* (110)-oriented ordered Sc0.75In0.25N surface [P4/mmm], film thickness 11.3 Å: DFT (PBEsol) average nearest-neighbor distance 2.199 Å, distance between the top and bottom atomic planes of the slab 9.179 Å, minimum atomic pair distance r_min 2.147 Å
* CaAl2Si2, (11-20) film, about 8 Å thick, with Li for the outermost Ca: DFT (PBEsol) calculated bandgap energy 0.00 eV
* (10-10)-oriented LaY surface [P6_3/mmc], film thickness 6.4 Å: DFT (PBE) work function φ 3.08 eV
* (100)-oriented ordered In0.4Ga0.6P surface [Imm2], film thickness 6.0 Å: WC (remark: doubtful: it includes the strain energy of another functional's geometry) γ_surf 0.85 J/m2